DFT results

With GGA-PBE, we obtain for the (100) surface of ZrGa3 (space group I4/mmm) (5.9 Å film) a surface energy σ of 1.4 J m⁻². With GGA-PBE, we obtain for BaScO<sub>2</sub>I (space group C2/c) a calculated maximum gap around the Fermi energy of 2.963 eV and a calculated E<sub>gap</sub> (HOMO-LUMO) of 2.963 eV. Calculations on ordered SnS<sub>1.25</sub>Te<sub>0.75</sub> (space group R3m) with GGA-PBEsol yield a formation energy of -0.3 eV per atom. Calculations on Br on the Se site (BrSe) in ordered MnS<sub>0.5</sub>Se<sub>0.5</sub> (space group C2/m) (under +3.6% of biaxial strain in the (11-20) plane ({110} on the underlying cubic axes), 1 in 9) with GGA-PBEsol (remark: not the ground state) yield a cell parameter a of 6.426 angstrom, a unit-cell edge length b of 3.532 angstrom, a lattice parameter c of 6.445 angstrom, an average nearest-neighbor distance at the 6-coordinate dopant site of 2.781 angstrom and a lattice volume change on a per-atom basis of 0.551 %. Calculations on a neutral N vacancy (VN) (site 1 of 8) in Sn<sub>2</sub>GeSi<sub>3</sub>N<sub>8</sub> (space group Pm) (28-atom cell, from the pure elements) with GGA-PBE (remark: doubtful: it includes the strain energy of another functional's geometry) yield a defect formation energy of 2.9 eV. Calculations on an atomically thin sheet of SnPtS<sub>4</sub> (space group P2/m) (1 layer) with WC yield an EA of 4.8 eV. With PBE0@PBE, we obtain for an atomically thin sheet of ZnSnS<sub>2</sub> (space group R3m) (2 layers) a calculated lowest direct bandgap of 2.889 eV. Calculations on the (100) surface of Ga2AlAsSb2 (space group Imm2) (8.6 Å film) with LAK yield an E<sub>vac</sub> − E<sub>VBM</sub> of 4.9 eV. Calculations on In<sub>2</sub>GaAsSb<sub>2</sub>(11-20) (space group P3m1) (4.4 Å film) with HSE yield an E<sub>vac</sub> − E<sub>VBM</sub> of 5.3 eV. Calculations on BiSbMnFeO6 (space group R3) with GGA-PBEsol (remark: doubtful: the cell and its end members may not have kept one structure) yield a formation energy referenced to the R3 phases of Bi<sub>2</sub>MnFeO<sub>6</sub> and Sb<sub>2</sub>MnFeO<sub>6</sub> of -1.879 meV atom⁻¹. With GGA-PBE, we obtain for Pd<sub>3</sub>PtGeSi<sub>3</sub> (space group Pm) (remark: doubtful: the average over energy may be far from the value at the Fermi level itself, and can even change the other way) an electronic DOS in a window of about ±0.4 eV centered on the Fermi energy of 0.280 states/eV per atom. With GGA-PBEsol, we obtain for the (010) surface of WMo4 (space group Fmmm) (4.4 Å film) a vacuum work function of 4.5 eV. Calculations on Au substituting for Zn in Cd3ZnTe4 (space group P-43m) (1 in 4) with GGA-PBEsol yield a ΔE<sub>sub</sub> of 1.3 eV. With GGA-PBEsol, we obtain for a (110) slab of aluminium arsenide (AlAs) (6.0 Å film) a calculated lowest direct bandgap of 0.520 eV. In experiments on bulk AlAs (zincblende, F-43m), the smallest direct gap is 3.0 eV. With PBE+D3(BJ), we obtain for MgCdZn<sub>2</sub>O<sub>4</sub> (space group Pm) a formation energy of -1.7 eV per atom. Calculations on cubic strontium difluoride(110) (6.1 Å film) with HSE06@PBE yield a calculated band gap E<sub>g</sub> of 7.2 eV. Calculations on the (010) surface of HfWCo2Si2 (space group Pmc21) (14.1 Å film) with AM05 yield a vacuum work function of 3.5 eV. With LDA, we obtain for C on the N site (CN) in Mg<sub>4</sub>HfN<sub>4</sub> (space group P-43m) (1 in 16) (remark: doubtful: it includes the strain energy of another functional's geometry) a ΔE<sub>sub</sub> of 4.7 eV. Calculations on a (001) slab of sodium tetrathiophosphate (Na<sub>3</sub>PS<sub>4</sub>) (about 14 Å thick (on the ordered crystal's own axes)) with r²SCAN yield an EA of 3.1 eV. With GGA-PBEsol, we obtain for Co<sub>3</sub>Al(111) (space group Pm-3m) (4.1 Å film) a vacuum work function of 4.8 eV. Calculations on a neutral O vacancy (next to 2 Co) in Sr2Co2O5 (space group P4/mmm) (36-atom cell) with GGA-PBE yield an electronic DOS in a window of about ±0.4 eV centered on the Fermi energy of 0.561 states/eV per atom, a near-E<sub>F</sub> spin polarization of -79.96 % and a max. atomic spin moment m<sub>s</sub> of 2.316 Bohr magnetons. With PET-OMat-S (machine-learned potential), we obtain for W on the Ti site (WTi) in Ti<sub>2</sub>HfCN<sub>2</sub> (space group P-3m1) (1 in 8) a ΔE<sub>sub</sub> of 2.5 eV. Calculations on a neutral C vacancy (VC) (next to 1 Ge and 3 Si) in Ge<sub>3</sub>Si<sub>2</sub>C (space group Cm) (36-atom cell) with GGA-PBEsol yield a mean outward relaxation of the nearest neighbours around the defect of -0.175 angstrom and a maximum host-atom displacement of 1.272 angstrom. With HSE06@PBE, we obtain for a (11-20) slab of zinc silicon nitride (ZnSiN<sub>2</sub>) (space group P3m1) (6.1 Å film) an E<sub>vac</sub> − E<sub>VBM</sub> of 6.4 eV.